surface reaction SiCl(CH3)3_ads → SiCl(CH3)2_ads + CH3_ads over Co(0001)
functional: RPBE//rev-vdW-DF2
remark: the path may rise further; only an estimate, as no saddle converged; further bonds break past the saddle
energy of the transition state relative to the gas-phase reactant: 1.95 eV

gaseous TaC8Cl3H20N2, the monomer of Ta2(NEt2)4Cl6, from the crystal with space group P-1, 2 formula units per primitive cell
functional: rev-vdW-DF2
dipole moment: 5.04 D